| Compound | Space group | Case | Method | Result |
|---|---|---|---|---|
| Li3Zn2SbO6 | C2/m | (010) face, 9.0 Å film | PET-MAD-S 1.6+D3(BJ) (machine-learned potential) | surface energy 1.4 J/m² |
| titanium disilicide | - | thin film exposing the (001) face, about 8 Å thick, with Zr for the outermost Ti | PBE | density of states within about 0.2 eV of the Fermi level 0.537 states/eV per atom |